According to r2SCAN0, NiZnC4N4 (P42/mcm) (at 3 GPa) has a calculated direct band gap of 6.091 eV.